First-principles data

DFT (r2SCAN) gives the (21-30) surface of Zr3Cu4Si2 in P-62m a surface energy σ of 2.10 J m-2.
DFT (r2SCAN) predicts that the (11-2) facet of BaLaMgRuO6 in Cm, #8 has a surface energy σ of 1.30 J m-2.
DFT (r2SCAN) gives the (20-23) facet of Nb4GaC2 in P63/mmc, #194 a surface energy σ of 2.58 J m-2.
DFT (r2SCAN) predicts that the (221) facet of Nb4CoSi in P4/mcc, #124 (no spin) has a surface energy σ of 2.71 J m-2.
DFT (r2SCAN) predicts that the (10-10) facet of ordered Mg0.2Cd0.8O in P3m1, #156 has a surface energy σ of 0.90 J m-2.
DFT (r2SCAN) gives the (001) facet of TiNbB2 in Amm2, #38 a surface energy σ of 2.73 J m-2.
DFT (r2SCAN) gives the (601) facet of Ba3Cu4As4 in C2/m, #12 a surface energy σ of 0.59 J m-2.
DFT (PBEsol) gives the (100) facet of Ti3TlN in Pm-3m, #221 a surface energy σ of 1.73 J m-2.
DFT (r2SCAN) gives the (001) facet of InTaO3 in C2/m, #12 (remark: may be polar) a surface energy σ of 0.67 J m-2.
DFT (PBEsol) predicts that the (11-3) facet of double perovskite lanthanum zinc titanate has a surface energy σ of 1.04 J m-2.
DFT (r2SCAN) gives the (100) facet of barium hexaboride in Pm-3m, #221 a surface energy σ of 2.45 J m-2.
DFT (r2SCAN) gives the (10-10) facet of Zr2PbN in P63/mmc, #194 a surface energy σ of 1.25 J m-2.
DFT (r2SCAN) gives the (110) surface of Gd3CuO6 in P-1 a surface energy σ of 1.07 J m-2.
r2SCAN+rVV10 predicts that the (0001) facet of Sb3Te2 in R-3m, #166 has a surface energy σ of 0.27 J m-2.
DFT (r2SCAN) gives the (100) facet of Aurivillius-phase strontium bismuth titanate in Cmc21, #36 a surface energy σ of 0.84 J m-2.
DFT (r2SCAN) predicts that the (103) surface of TbAu2Si2 in I4/mmm has a surface energy σ of 0.88 J m-2.
DFT (r2SCAN) gives the (211) facet of potassium niobate in Pm-3m, #221 (remark: may be polar) a surface energy σ of 2.13 J m-2.
DFT (r2SCAN) gives the (010) facet of SrLaMgRuO6 in Pc, #7 a surface energy σ of 1.44 J m-2.
DFT (r2SCAN) gives the (010) facet of Na4GaAl2Si3O12Cl in Cc, #9 a surface energy σ of 1.03 J m-2.
r2SCAN+rVV10 predicts that the (010) facet of AgZnGaSe3 in Cm, #8 has a surface energy σ of 0.43 J m-2.
DFT (r2SCAN) gives the (110) facet of Ni7PdSi8 in P-1, #2 (no spin) a surface energy σ of 1.85 J m-2.
DFT (r2SCAN) predicts that the (10-11) facet of ScAsO3 in R3m, #160 (remark: may be polar) has a surface energy σ of 1.73 J m-2.
DFT (r2SCAN) gives the (0001) facet of hcp magnesium in P63/mmc, #194 a surface energy σ of 0.61 J m-2. Experiment gives Mg (P63/mmc) a mean surface energy of 0.79 J/m².
DFT (r2SCAN) gives the (10-10) facet of Cr2Mn3Ga in P-3m1, #164 a surface energy σ of 1.69 J m-2.
r2SCAN+rVV10 gives the (101) facet of SrPrCuSe3 in Pnma, #62 a surface energy σ of 0.66 J m-2.
DFT (r2SCAN) gives the (103) surface of Nb5GaC2 in Immm a surface energy σ of 2.23 J m-2.
DFT (r2SCAN) predicts that the (131) facet of Y3InO6 in Cmc21, #36 has a surface energy σ of 1.27 J m-2.
r2SCAN+rVV10 predicts that the (11-26) facet of ordered Hg0.2Cd0.8S in R3m, #160 (remark: perhaps lowered by a distortion) has a surface energy σ of 0.70 J m-2.
r2SCAN+rVV10 gives the (102) facet of Ag2GaAlS4 in I-4, #82 a surface energy σ of 0.70 J m-2.
DFT (r2SCAN) predicts that the (110) facet of Al2BiP in I-42d, #122 has a surface energy σ of 0.66 J m-2.
r2SCAN+rVV10 predicts that the (31-1) facet of Sc3Se2S2 in C2/m, #12 has a surface energy σ of 0.65 J m-2.
r2SCAN+rVV10 gives the (102) facet of LaCuTeS in P21/c, #14 a surface energy σ of 0.72 J m-2.